Relaxed structures from a DFT study of these cases:
- a Si dangling bond (backed by two Si and one Ge) with added OH near the interface of HfO2/SiO2 on Si0.5Ge0.5(001) strained to Si
- a Si dangling bond (backed by two Si and one Ge) near the interface of HfO2/SiO2 on Si0.5Ge0.5(001) strained to Si

They can include metastable forms and reference structures, such as a clean host or a free molecule. Learned potentials proposed many of the starting structures, and made any amorphous part.

A periodic cell (Ge40H4Hf33O131Si82), relaxed in r2SCAN:
290
Lattice="10.8885 0 0 0 10.8885 0 1.0953 -0.3708 38.3968" pbc="T T T"
O 2.848 2.743 0.005
O 8.312 8.12 0.053
Si 9.463 9.266 0.143
Si 4.036 3.855 0.165
Si 1.972 7.048 0.245
Si 4.037 9.432 0.234
Si 1.596 1.734 0.272
Si 7.214 6.962 0.349
Si 7.487 1.802 0.43
Si 9.119 3.612 0.44
Si 0.205 8.102 1.442
Si 2.833 0.087 1.499
Si 5.648 2.744 1.546
Ge 5.603 8.219 1.537
Si 8.478 0.038 1.574
Si 3.028 5.483 1.581
Ge 0.074 2.791 1.68
Si 8.309 5.406 1.684
Si 4.254 1.376 2.915
Si 9.762 6.785 2.941
Ge 1.541 9.511 2.89
Ge 7.017 9.597 2.948
Ge 1.553 4.192 2.983
Ge 4.318 6.835 3.035
Ge 9.752 1.313 3.113
Ge 6.93 4.084 3.069
Si 2.917 2.74 4.31
Si 8.386 8.166 4.3
Si 5.585 0.021 4.35
Si 8.359 2.73 4.423
Si 0.172 5.487 4.414
Si 2.923 8.219 4.362
Ge 5.636 5.479 4.502
Ge 0.258 10.834 4.457
Ge 1.616 1.405 5.81
Ge 6.98 1.356 5.768
Ge 4.19 4.086 5.806
Si 9.723 4.094 5.796
Ge 1.571 6.843 5.767
Ge 7.069 6.871 5.83
Si 4.274 9.548 5.78
Ge 9.676 9.498 5.796
Si 2.956 0.017 7.198
Si 8.356 0.022 7.178
Ge 5.619 2.737 7.194
Si 11.061 2.729 7.191
Si 8.398 5.448 7.203
Si 2.903 5.499 7.201
Si 5.619 8.195 7.196
Ge 11.074 8.161 7.222
Ge 4.272 1.379 8.639
Si 9.7 1.363 8.573
Ge 1.558 4.109 8.578
Ge 7.002 4.116 8.611
Si 4.277 6.815 8.588
Ge 7.025 9.541 8.589
Ge 1.572 9.56 8.609
Ge 9.7 6.803 8.656
Ge 5.683 0.025 10.041
Si 11.01 -0.013 9.971
Si 8.348 2.699 9.977
Si 2.951 2.809 9.999
Si 5.602 5.462 10.004
Si 2.95 8.174 9.98
Si 8.362 8.202 10.04
Ge 11.087 5.437 10.063
Ge 1.552 1.375 11.244
Ge 9.627 4.071 11.414
Ge 6.973 6.823 11.406
Ge 1.597 6.854 11.431
Ge 4.302 9.52 11.413
Si 9.693 9.545 11.449
Ge 7.043 1.39 11.505
Si 4.306 4.12 11.45
Si 2.927 0.086 12.651
Ge 11.051 2.644 12.713
Si 2.98 5.51 12.825
Si 8.307 5.471 12.822
Si 11.064 8.19 12.808
Si 8.346 -0.051 12.921
Si 5.628 2.748 12.879
Ge 5.663 8.188 12.931
Ge 1.563 4.07 14.023
Ge 1.63 9.602 14.048
Si 4.256 1.31 14.155
Si 9.705 6.816 14.168
Ge 9.755 1.285 14.262
Ge 6.975 4.12 14.313
Ge 4.208 6.872 14.387
Ge 7.043 9.536 14.498
Si 2.65 2.504 15.379
Si 10.91 5.218 15.355
Si 0.555 0.185 15.522
Si 8.711 2.979 15.495
Si 3.281 8.787 15.543
Si 5.07 10.464 15.557
Si 5.85 5.764 15.655
Si 8.268 7.826 15.765
O 1.575 1.396 15.926
O 9.824 4.107 15.957
O 7.057 6.78 16.08
H 0.767 5.871 16.453
O 3.095 3.307 16.722
O 8.169 2.219 16.832
O 11.215 10.268 16.935
O 2.509 8.681 17.018
O 5.253 0.232 17.062
O 5.142 5.402 17.074
O 8.952 8.061 17.252
H 5.868 -0.146 17.698
Si 1.303 9.363 17.885
Si 7.88 2.715 18.343
Si 2.615 3.363 18.267
O 6.503 3.557 18.284
O 10.047 5.892 18.327
O 1.092 3.968 18.378
Si 5.327 4.646 18.478
Si 9.814 7.485 18.513
O 11.252 8.225 18.549
O 9.259 3.445 18.832
O 2.687 1.883 18.886
O 3.838 4.195 18.968
Si 10.532 4.475 18.971
O 1.976 10.24 19.065
O 7.481 1.464 19.265
O 5.939 5.593 19.643
Si 2.089 0.759 19.861
O 9.027 7.743 19.941
O 0.588 1.285 20.227
O 6.682 10.069 20.289
O 10.764 4.723 20.543
Si 7.556 0.541 20.578
O 9.15 0.255 20.774
Si 6.411 5.192 21.143
O 2.961 0.596 21.208
Si 10.411 1.036 21.389
O 7.859 4.535 21.396
Si 9.227 7.994 21.537
Hf 6.025 8.8 21.641
O 5.316 4.153 21.777
O 6.413 6.665 21.848
O 10.403 8.95 21.899
O 7.09 1.214 21.962
O 3.286 5.759 21.992
Hf 9.748 4.469 22.15
O 10.051 2.42 22.232
O 4.174 8.233 22.201
O 9.347 6.584 22.393
O 7.889 8.581 22.368
O 2.876 3.148 22.505
Si 3.918 4.367 22.527
O 1.578 7.694 22.479
O 11.061 0.28 22.669
Si 3.043 7.186 22.696
O 5.425 10.276 22.902
Hf 3.172 1.04 23.121
Hf 0.719 9.233 23.447
O 11.319 4.818 23.471
O 2.611 9.957 23.613
Hf 7.615 6.644 23.66
Hf 6.606 0.855 23.86
O 4.93 1.962 23.91
O 1.611 1.815 24.061
O 6.5 5.017 24.146
O 3.868 4.606 24.183
Hf 10.459 1.541 24.29
O 8.431 1.985 24.328
O 8.888 4.871 24.274
O 3.378 7.213 24.371
O 5.911 7.625 24.365
Hf 1.871 3.831 24.5
Hf 4.466 9.199 24.453
O 11.491 7.831 24.985
Hf 10.459 6.035 25.061
O 8.763 7.459 25.113
O 10.661 10.602 25.063
O 6.246 10.156 25.217
Hf 7.53 3.612 25.338
Hf 5.07 5.931 25.311
O 3.741 0.341 25.381
O 11.024 3.079 25.586
O 1.409 5.484 25.793
O 6.608 1.677 25.871
Hf 4.57 2.203 26.048
O 2.743 3.011 26.224
O 5.616 4.017 26.255
Hf 2.184 7.321 26.336
O 3.744 8.777 26.355
O 6.73 6.276 26.648
O 3.789 6.029 26.833
O 8.629 9.773 26.849
O 9.818 5.998 26.935
Hf 6.845 -0.241 27.084
Hf 8.327 7.59 27.11
Hf 10.549 10.421 27.117
O 1.482 0.777 27.174
O 8.025 3.76 27.23
O 1.309 9.122 27.194
Hf 3.047 10.477 27.23
O 9.951 1.454 27.357
Hf 0.967 2.717 27.484
O 4.72 0.891 27.676
O 6.522 8.818 27.881
Hf 6.539 4.918 28.216
O 10.001 7.949 28.345
O 1.972 6.905 28.396
O 7.294 1.136 28.516
O 10.418 3.916 28.527
O 2.27 3.793 28.643
Hf 8.905 2.498 28.703
O 4.934 3.669 28.776
Hf 3.407 5.474 28.818
O 8.051 6.176 28.873
Hf 9.983 5.857 29.078
O 5.253 6.389 29.171
O 2.798 9.723 29.192
O 10.648 10.336 29.2
Hf 0.862 8.514 29.305
Hf 5.627 1.883 29.531
O 0.953 1.87 29.67
O 7.327 3.473 29.728
Hf 5.795 8.329 29.713
O 5.44 10.486 29.984
O 3.758 1.509 30.219
O 11.096 6.939 30.439
Hf 2.386 2.971 30.524
O 9.306 1.883 30.596
O 2.936 5.115 30.704
O 7.41 8.203 30.693
Hf 3.636 10.364 30.844
Hf 10.928 0.492 30.91
O 9.565 4.67 31.059
O 4.431 8.47 31.21
O 0.946 9.363 31.213
O 5.877 2.511 31.563
Hf 7.957 3.246 31.72
O 1.975 0.86 31.924
O 1.083 3.692 31.973
Si 10.603 4.505 32.278
Si 7.738 8.404 32.262
O 3.528 3.382 32.395
O 7.103 4.93 32.401
O 9.198 7.843 32.528
Hf 11.191 7.871 32.471
O 9.907 0.095 32.6
O 2.42 7.215 32.584
O 7.488 9.953 32.631
Si 4.858 2.604 32.84
Hf 2.54 5.186 32.783
O 7.831 1.706 32.948
O 11.26 5.815 32.945
O 3.24 9.839 33.019
O 6.527 7.592 33.079
Si 8.433 0.247 33.243
O 4.289 1.119 33.207
Si 2.776 0.477 33.313
O 4.751 5.945 33.264
Hf 4.083 7.953 33.282
O 9.786 3.581 33.373
Si 6.401 5.939 33.416
O 5.462 3.323 34.175
O 11.219 8.721 34.262
O 1.95 0.777 34.63
O 2.465 5.198 34.744
O 7.209 5.84 34.831
O 8.285 0.065 34.866
Si 10.005 3.432 35.038
O 3.443 7.614 35.139
O 11.529 2.877 35.384
O 3.507 2.542 35.65
O 8.805 2.512 35.57
O 9.67 4.915 35.569
O 9.282 7.466 35.572
Si 5.134 2.799 35.703
Si 10.781 8.137 35.695
O 6.214 1.566 35.832
Si 1.978 1.952 35.758
Si 8.516 6.054 35.786
Si 2.468 6.45 35.765
Si 7.827 1.242 35.874
O 11.849 6.976 36.052
O 10.841 9.213 36.944
O 5.468 3.792 36.956
O 1.889 1.251 37.217
O 2.893 5.881 37.229
O 7.914 5.955 37.291
O 8.161 0.782 37.376
H 5.739 9.611 37.388
H 10.689 3.657 37.502
O 4.012 7.942 38.21

A periodic cell (Ge40H4Hf33O131Si82), relaxed in r2SCAN:
290
Lattice="10.8885 0 0 0 10.8885 0 1.0953 -0.3708 38.3968" pbc="T T T"
O 2.842 2.743 0.007
O 8.305 8.121 0.054
Si 9.458 9.265 0.143
Si 4.031 3.853 0.166
Si 1.966 7.046 0.245
Si 4.03 9.432 0.234
Si 1.59 1.733 0.272
Si 7.208 6.961 0.348
Si 7.481 1.801 0.431
Si 9.113 3.611 0.44
Si 0.198 8.1 1.442
Si 2.825 0.086 1.5
Si 5.641 2.742 1.546
Ge 5.596 8.218 1.535
Si 8.472 0.037 1.574
Si 3.022 5.482 1.581
Ge 0.067 2.79 1.679
Si 8.302 5.405 1.684
Si 4.246 1.376 2.915
Si 9.754 6.785 2.942
Ge 1.533 9.51 2.89
Ge 7.009 9.597 2.948
Ge 1.545 4.192 2.983
Ge 4.31 6.835 3.035
Ge 9.744 1.313 3.114
Ge 6.922 4.084 3.069
Si 5.576 0.021 4.35
Si 2.908 2.74 4.31
Si 8.377 8.165 4.3
Si 8.35 2.73 4.424
Si 0.163 5.486 4.414
Si 2.914 8.219 4.361
Ge 5.627 5.479 4.502
Ge 0.249 10.833 4.457
Ge 1.607 1.406 5.81
Ge 6.97 1.356 5.767
Ge 4.181 4.086 5.805
Si 9.713 4.094 5.796
Ge 1.562 6.843 5.766
Ge 7.059 6.872 5.83
Si 4.264 9.548 5.78
Ge 9.666 9.499 5.796
Si 2.945 0.017 7.198
Si 8.344 0.021 7.178
Ge 5.609 2.737 7.193
Si 11.05 2.729 7.191
Si 8.388 5.448 7.203
Si 2.893 5.499 7.201
Si 5.608 8.196 7.195
Ge 11.064 8.161 7.221
Ge 4.261 1.38 8.638
Si 9.688 1.364 8.572
Ge 1.546 4.11 8.577
Ge 6.99 4.117 8.611
Si 4.266 6.817 8.586
Ge 7.013 9.541 8.59
Ge 1.559 9.561 8.609
Ge 9.689 6.804 8.656
Ge 5.672 0.027 10.042
Si 10.994 -0.013 9.97
Si 8.337 2.7 9.976
Si 2.94 2.81 9.997
Si 5.591 5.465 10.002
Si 2.938 8.175 9.979
Si 8.349 8.201 10.04
Ge 11.074 5.437 10.063
Ge 1.539 1.375 11.239
Si 4.294 4.122 11.447
Ge 9.614 4.072 11.416
Ge 6.962 6.822 11.408
Ge 1.584 6.856 11.429
Ge 4.29 9.52 11.412
Si 9.675 9.547 11.45
Ge 7.032 1.392 11.505
Si 2.911 0.085 12.646
Ge 11.04 2.644 12.71
Si 2.969 5.513 12.822
Si 8.292 5.469 12.827
Si 11.046 8.19 12.804
Si 8.329 -0.049 12.927
Si 5.618 2.754 12.876
Ge 5.656 8.193 12.931
Ge 1.545 4.079 14.019
Ge 1.608 9.603 14.043
Si 4.242 1.313 14.142
Si 9.686 6.823 14.168
Ge 9.745 1.289 14.261
Ge 6.96 4.118 14.324
Ge 4.198 6.875 14.381
Ge 7.024 9.542 14.51
Si 2.637 2.509 15.361
Si 10.894 5.226 15.353
Si 0.542 0.189 15.522
Si 8.703 2.976 15.502
Si 3.259 8.786 15.529
Si 5.043 10.459 15.549
Si 5.836 5.771 15.658
Si 8.255 7.832 15.776
O 1.574 1.393 15.923
O 9.813 4.111 15.957
O 7.048 6.779 16.082
H 0.76 5.872 16.449
O 3.112 3.285 16.715
O 8.185 2.204 16.841
O 11.209 10.277 16.94
O 2.499 8.689 17.012
O 5.361 0.071 17.092
O 5.121 5.422 17.078
O 8.956 8.046 17.255
H 4.679 0.55 17.576
Si 1.296 9.366 17.885
O 6.502 3.561 18.232
Si 7.88 2.717 18.344
Si 2.627 3.348 18.26
O 10.074 5.889 18.331
O 1.101 3.939 18.381
Si 5.331 4.647 18.469
Si 9.818 7.479 18.518
O 11.249 8.232 18.556
O 9.26 3.453 18.827
O 2.734 1.849 18.855
O 3.847 4.178 18.964
Si 10.543 4.467 18.972
O 1.982 10.242 19.062
O 7.467 1.516 19.315
O 5.952 5.575 19.641
Si 2.107 0.757 19.864
O 9.032 7.729 19.947
O 0.62 1.314 20.229
O 6.713 10.072 20.32
O 10.779 4.711 20.543
Si 7.578 0.546 20.586
O 9.18 0.269 20.744
Si 6.421 5.186 21.145
O 2.985 0.596 21.203
Si 10.432 1.045 21.382
O 7.87 4.532 21.399
Si 9.235 7.989 21.542
Hf 6.039 8.802 21.644
O 5.326 4.148 21.779
O 6.422 6.66 21.845
O 10.408 8.951 21.897
O 7.136 1.2 21.989
O 3.298 5.757 21.992
O 10.064 2.42 22.235
Hf 9.759 4.468 22.152
O 4.185 8.233 22.208
O 9.362 6.58 22.398
O 7.9 8.57 22.379
O 2.887 3.144 22.503
Si 3.928 4.364 22.528
O 1.588 7.693 22.475
O 11.08 0.281 22.659
Si 3.053 7.185 22.696
O 5.429 10.28 22.907
Hf 3.188 1.036 23.125
Hf 0.728 9.232 23.444
O 11.33 4.816 23.472
O 2.619 9.956 23.612
Hf 7.623 6.64 23.661
Hf 6.617 0.849 23.871
O 4.942 1.961 23.914
O 1.625 1.812 24.063
O 6.509 5.012 24.147
O 3.876 4.602 24.184
Hf 10.47 1.539 24.286
O 8.446 1.984 24.341
O 8.898 4.867 24.276
O 3.384 7.209 24.372
O 5.919 7.62 24.366
Hf 1.881 3.828 24.503
Hf 4.474 9.194 24.453
O 11.5 7.828 24.982
Hf 10.467 6.032 25.062
O 8.77 7.455 25.115
O 10.668 10.599 25.057
O 6.255 10.147 25.224
Hf 7.541 3.609 25.34
Hf 5.078 5.927 25.312
O 3.75 0.339 25.38
O 11.034 3.074 25.585
O 1.416 5.48 25.795
O 6.617 1.672 25.879
Hf 4.579 2.201 26.052
O 2.752 3.009 26.227
O 5.625 4.013 26.257
Hf 2.192 7.318 26.336
O 3.75 8.774 26.355
O 6.736 6.273 26.65
O 3.796 6.026 26.834
O 9.826 5.994 26.936
O 8.637 9.769 26.851
Hf 6.852 -0.246 27.089
Hf 8.334 7.586 27.111
Hf 10.556 10.419 27.114
O 1.489 0.774 27.171
O 8.032 3.758 27.233
O 1.314 9.118 27.193
Hf 3.053 10.474 27.229
O 9.958 1.452 27.359
Hf 0.972 2.714 27.484
O 4.725 0.886 27.678
O 6.53 8.813 27.885
Hf 6.544 4.914 28.218
O 10.007 7.944 28.348
O 1.978 6.903 28.396
O 7.3 1.132 28.521
O 10.424 3.912 28.528
O 2.275 3.79 28.645
Hf 8.911 2.494 28.704
O 4.939 3.664 28.776
Hf 3.412 5.471 28.818
O 8.057 6.171 28.874
Hf 9.989 5.853 29.079
O 5.258 6.385 29.173
O 2.803 9.721 29.191
O 10.654 10.333 29.198
Hf 0.866 8.511 29.304
Hf 5.632 1.88 29.533
O 0.959 1.865 29.67
O 7.332 3.468 29.73
Hf 5.799 8.324 29.715
O 5.444 10.482 29.985
O 3.762 1.506 30.221
O 11.102 6.936 30.441
Hf 2.39 2.968 30.525
O 9.312 1.88 30.598
O 2.94 5.112 30.705
O 7.413 8.198 30.694
Hf 3.64 10.361 30.844
Hf 10.932 0.488 30.91
O 9.568 4.667 31.06
O 4.433 8.467 31.211
O 0.949 9.36 31.213
O 5.88 2.508 31.565
Hf 7.96 3.243 31.721
O 1.978 0.857 31.924
O 1.085 3.689 31.972
Si 10.606 4.502 32.278
Si 7.741 8.4 32.263
O 3.53 3.379 32.396
O 7.105 4.927 32.402
O 9.201 7.838 32.529
Hf 11.193 7.868 32.47
O 9.91 0.09 32.599
O 2.422 7.212 32.584
O 7.492 9.948 32.632
Si 4.861 2.602 32.841
Hf 2.542 5.184 32.783
O 7.834 1.702 32.948
O 11.263 5.812 32.946
O 3.243 9.837 33.02
O 6.529 7.588 33.08
Si 8.437 0.243 33.243
O 4.291 1.116 33.209
Si 2.778 0.474 33.313
O 4.752 5.942 33.263
Hf 4.085 7.95 33.282
O 9.787 3.579 33.373
Si 6.402 5.935 33.416
O 5.463 3.321 34.176
O 11.219 8.719 34.262
O 1.95 0.774 34.63
O 2.466 5.195 34.744
O 7.209 5.836 34.831
O 8.287 0.063 34.866
Si 10.005 3.429 35.038
O 3.444 7.611 35.14
O 11.529 2.874 35.385
O 8.805 2.509 35.57
O 9.67 4.913 35.569
O 9.282 7.464 35.572
O 3.507 2.538 35.651
Si 5.134 2.796 35.703
Si 10.78 8.135 35.694
O 6.214 1.563 35.831
Si 1.978 1.95 35.758
Si 8.516 6.051 35.786
Si 2.468 6.448 35.765
Si 7.827 1.24 35.874
O 11.849 6.974 36.052
O 10.838 9.21 36.944
O 5.465 3.789 36.957
O 1.886 1.248 37.216
O 2.89 5.878 37.229
O 7.912 5.952 37.291
O 8.158 0.78 37.376
H 5.731 9.611 37.389
H 10.683 3.655 37.503
O 4.003 7.943 38.211

A periodic cell (Ge40H4Hf33O131Si82), relaxed in r2SCAN:
290
Lattice="10.8885 0 0 0 10.8885 0 1.0953 -0.3708 38.3968" pbc="T T T"
O 2.85 2.748 -0.002
O 8.314 8.126 0.045
Si 9.465 9.271 0.135
Si 4.038 3.86 0.157
Si 1.974 7.053 0.236
Si 4.039 9.437 0.226
Si 1.597 1.739 0.263
Si 7.215 6.967 0.34
Si 7.488 1.808 0.422
Si 9.121 3.617 0.432
Si 0.206 8.107 1.434
Si 2.834 0.092 1.492
Si 5.649 2.749 1.538
Ge 5.605 8.224 1.528
Si 8.479 0.043 1.565
Si 3.029 5.488 1.572
Ge 0.075 2.796 1.671
Si 8.31 5.411 1.675
Si 4.256 1.381 2.907
Si 9.764 6.79 2.933
Ge 1.542 9.516 2.882
Ge 7.018 9.602 2.94
Ge 1.554 4.197 2.975
Ge 4.319 6.839 3.027
Ge 9.753 1.318 3.105
Ge 6.931 4.089 3.061
Si 5.586 0.026 4.342
Si 2.918 2.745 4.302
Si 8.387 8.171 4.292
Si 8.36 2.735 4.416
Si 0.172 5.492 4.406
Si 2.924 8.223 4.354
Ge 0.259 10.839 4.449
Ge 5.636 5.484 4.494
Ge 1.617 1.41 5.802
Ge 6.981 1.36 5.76
Ge 4.191 4.091 5.798
Si 9.724 4.098 5.788
Ge 1.572 6.848 5.759
Ge 7.069 6.876 5.822
Ge 9.677 9.503 5.788
Si 4.275 9.553 5.773
Si 2.956 0.022 7.19
Si 8.357 0.027 7.171
Ge 5.619 2.741 7.185
Si 11.061 2.734 7.184
Si 2.904 5.503 7.194
Si 8.398 5.452 7.195
Si 5.619 8.2 7.188
Ge 11.075 8.166 7.214
Ge 4.271 1.384 8.632
Si 9.702 1.367 8.567
Ge 1.558 4.114 8.57
Ge 7.002 4.119 8.602
Si 4.278 6.82 8.581
Ge 9.701 6.808 8.648
Ge 7.026 9.546 8.581
Ge 1.572 9.564 8.601
Ge 5.683 0.03 10.033
Si 11.012 -0.009 9.965
Si 8.348 2.703 9.969
Si 2.95 2.813 9.992
Si 5.602 5.464 9.995
Si 2.951 8.18 9.973
Si 8.362 8.207 10.031
Ge 11.087 5.442 10.056
Ge 1.555 1.378 11.242
Si 4.304 4.124 11.443
Ge 9.629 4.074 11.406
Ge 6.974 6.825 11.394
Ge 1.597 6.86 11.423
Ge 4.303 9.526 11.406
Si 9.693 9.549 11.442
Ge 7.043 1.395 11.497
Si 2.935 0.094 12.652
Ge 11.05 2.647 12.707
Si 2.978 5.514 12.818
Si 8.309 5.477 12.812
Si 11.063 8.195 12.801
Si 8.344 -0.047 12.912
Si 5.625 2.751 12.87
Ge 5.665 8.189 12.918
Ge 1.561 4.074 14.018
Ge 1.626 9.61 14.039
Si 4.267 1.312 14.164
Si 9.705 6.821 14.162
Ge 9.751 1.289 14.257
Ge 6.971 4.129 14.299
Ge 4.208 6.878 14.377
Ge 7.043 9.536 14.485
Si 2.652 2.509 15.372
Si 10.905 5.22 15.35
Si 0.553 0.192 15.517
Si 8.702 2.985 15.483
Si 3.268 8.787 15.534
Si 5.85 5.772 15.646
Si 5.067 10.437 15.557
Si 8.268 7.832 15.759
O 1.575 1.402 15.92
O 9.817 4.108 15.953
O 7.06 6.781 16.07
H 0.762 5.87 16.449
O 3.101 3.311 16.715
O 8.141 2.23 16.823
O 11.212 10.275 16.929
O 2.498 8.681 17.008
O 5.226 -0.04 17.148
O 5.144 5.407 17.065
O 8.954 8.065 17.244
H 6.017 0.406 17.465
Si 1.3 9.369 17.88
Si 7.88 2.73 18.341
Si 2.617 3.37 18.26
O 6.495 3.561 18.286
O 10.046 5.897 18.321
O 1.092 3.972 18.369
Si 5.324 4.661 18.474
Si 9.812 7.491 18.508
O 11.249 8.232 18.546
O 9.262 3.449 18.822
O 2.7 1.889 18.875
O 3.835 4.209 18.961
Si 10.536 4.483 18.965
O 1.971 10.25 19.057
O 7.469 1.462 19.238
O 5.941 5.605 19.636
Si 2.099 0.767 19.852
O 9.025 7.747 19.936
O 0.603 1.306 20.222
O 6.706 10.072 20.297
O 10.767 4.728 20.535
Si 7.562 0.551 20.566
O 9.16 0.285 20.752
Si 6.415 5.2 21.135
O 2.97 0.603 21.198
Si 10.421 1.054 21.379
O 7.863 4.541 21.382
Si 9.227 8.002 21.532
Hf 6.03 8.806 21.627
O 5.319 4.16 21.767
O 6.417 6.67 21.842
O 7.098 1.233 21.946
O 10.401 8.961 21.889
O 3.29 5.768 21.983
Hf 9.751 4.48 22.145
O 10.06 2.434 22.227
O 4.178 8.243 22.204
O 9.351 6.592 22.387
O 7.891 8.584 22.367
O 2.878 3.157 22.494
Si 3.921 4.376 22.517
O 1.58 7.703 22.468
O 11.064 0.29 22.658
Si 3.045 7.195 22.69
O 5.432 10.285 22.889
Hf 3.175 1.048 23.111
Hf 0.721 9.242 23.437
O 11.324 4.83 23.462
O 2.612 9.966 23.603
Hf 7.618 6.654 23.656
Hf 6.61 0.865 23.844
O 4.934 1.97 23.898
O 1.614 1.825 24.052
O 6.504 5.024 24.137
O 3.872 4.613 24.174
Hf 10.463 1.549 24.282
O 8.436 1.993 24.318
O 8.892 4.879 24.266
O 3.379 7.218 24.364
O 5.914 7.631 24.362
Hf 4.47 9.206 24.439
Hf 1.874 3.84 24.492
O 11.495 7.839 24.975
Hf 10.463 6.043 25.054
O 8.767 7.468 25.107
O 10.665 10.609 25.052
O 6.25 10.165 25.205
Hf 7.534 3.619 25.329
Hf 5.073 5.937 25.303
O 3.744 0.35 25.37
O 11.027 3.088 25.577
O 1.413 5.492 25.786
O 6.612 1.685 25.858
Hf 4.574 2.211 26.037
O 2.747 3.02 26.215
O 5.62 4.024 26.247
Hf 2.189 7.329 26.326
O 3.747 8.786 26.343
O 6.734 6.282 26.64
O 3.793 6.037 26.825
O 8.633 9.78 26.839
O 9.822 6.005 26.928
Hf 6.849 -0.234 27.071
Hf 8.331 7.598 27.102
Hf 10.553 10.428 27.107
O 1.485 0.785 27.164
O 8.028 3.767 27.221
O 1.312 9.129 27.185
Hf 3.05 10.485 27.219
O 9.954 1.462 27.346
Hf 0.97 2.725 27.474
O 4.723 0.899 27.665
O 6.525 8.827 27.871
Hf 6.542 4.925 28.208
O 10.004 7.956 28.338
O 1.976 6.914 28.387
O 7.296 1.144 28.504
O 10.421 3.923 28.518
O 2.273 3.802 28.634
Hf 8.908 2.504 28.693
O 4.937 3.677 28.769
Hf 3.41 5.482 28.809
O 8.055 6.182 28.865
Hf 9.987 5.864 29.069
O 5.257 6.398 29.163
O 2.802 9.732 29.181
O 10.652 10.344 29.19
Hf 0.865 8.521 29.295
Hf 5.63 1.89 29.521
O 0.957 1.877 29.661
O 7.331 3.479 29.719
Hf 5.798 8.338 29.703
O 5.442 10.495 29.975
O 3.76 1.517 30.21
O 11.1 6.946 30.431
Hf 2.389 2.979 30.515
O 9.309 1.889 30.587
O 2.938 5.123 30.696
O 7.413 8.211 30.683
Hf 3.639 10.372 30.834
Hf 10.931 0.5 30.9
O 9.568 4.676 31.051
O 4.434 8.478 31.201
O 0.949 9.37 31.204
O 5.88 2.517 31.554
Hf 7.96 3.253 31.71
O 1.978 0.867 31.915
O 1.086 3.699 31.964
Si 10.607 4.512 32.269
Si 7.741 8.411 32.252
O 3.531 3.39 32.386
O 7.106 4.936 32.392
O 9.202 7.85 32.518
Hf 11.194 7.878 32.461
O 9.911 0.101 32.59
O 2.423 7.222 32.575
O 7.492 9.96 32.622
Si 4.862 2.611 32.831
Hf 2.543 5.193 32.774
O 7.834 1.713 32.94
O 11.263 5.822 32.937
O 3.243 9.846 33.01
O 6.53 7.598 33.069
Si 8.437 0.253 33.233
O 4.291 1.126 33.199
Si 2.779 0.484 33.303
O 4.754 5.952 33.254
Hf 4.086 7.96 33.272
O 9.789 3.588 33.365
Si 6.404 5.946 33.406
O 5.465 3.33 34.166
O 11.221 8.727 34.253
O 1.952 0.784 34.621
O 2.468 5.204 34.735
O 7.211 5.847 34.822
O 8.289 0.072 34.857
Si 10.008 3.438 35.029
O 3.446 7.621 35.13
O 11.532 2.883 35.377
O 3.51 2.547 35.642
O 8.808 2.518 35.562
O 9.672 4.921 35.561
O 9.285 7.473 35.563
Si 1.981 1.958 35.75
Si 5.137 2.804 35.694
Si 10.783 8.143 35.686
O 6.217 1.572 35.823
Si 8.519 6.06 35.777
Si 2.471 6.457 35.755
Si 7.83 1.248 35.865
O 11.852 6.983 36.043
O 5.47 3.797 36.948
O 10.842 9.218 36.936
O 1.891 1.256 37.208
O 2.895 5.887 37.22
O 7.915 5.961 37.282
O 8.162 0.787 37.367
H 5.741 9.616 37.381
H 10.691 3.662 37.494
O 4.013 7.948 38.203
